First-principles data

crystal  space group  case  functional  VBM depth below vacuum [eV]
LiGaCl4 (lithium tetrachlorogallate)  P2_1/c  (0 0 1)-oriented surface, 2 Cl termination above Li, from the bulk band edges  r2SCAN meta-GGA  8.24